DFT (r2SCAN) predicts that zavaritskite (BiOF) [P4/nmm] has a highest lattice vibrational frequency of 512 1/cm, a highest zone-center longitudinal optical phonon frequency of 512 1/cm, an arithmetic mean of the phonon frequencies of 210 1/cm, an equivalent Debye temperature for the first phonon frequency moment of 403 K, a max. phononic bandgap width of 0 1/cm and a phonon zero-point energy EZP of 39.1 meV per atom.
DFT (r2SCAN) predicts that Mn3AlB4 [Pmmm] has a highest lattice vibrational frequency of 887 1/cm, an arithmetic mean of the phonon frequencies of 433 1/cm, an equivalent Debye temperature for the first phonon frequency moment of 830 K, a max. phononic bandgap width of 60 1/cm, a phonon zero-point energy EZP of 80.5 meV per atom and a specific heat at constant volume at 298 K of 0.592 J/g·K.
DFT (r2SCAN) gives ZrGa [I4_1/amd] a highest lattice vibrational frequency of 254 1/cm, an arithmetic mean of the phonon frequencies of 168 1/cm, an equivalent Debye temperature for the first phonon frequency moment of 322 K, a max. phononic bandgap width of 0 1/cm, a phonon zero-point energy EZP of 31.2 meV per atom and a specific heat at constant volume at 298 K of 0.292 J/g·K.
DFT (r2SCAN) predicts that BaZnP2O7 [P-1] has a highest lattice vibrational frequency of 1259 1/cm, a highest zone-center longitudinal optical phonon frequency of 1259 1/cm, an arithmetic mean of the phonon frequencies of 466 1/cm, an equivalent Debye temperature for the first phonon frequency moment of 893 K, a max. phononic bandgap width of 134 1/cm and a phonon zero-point energy EZP of 86.6 meV per atom.